Simulation summary

HSE06 run on Mg2Zn2SiGeO8 (Imm2) finished: calculated bandgap energy = 4.4 eV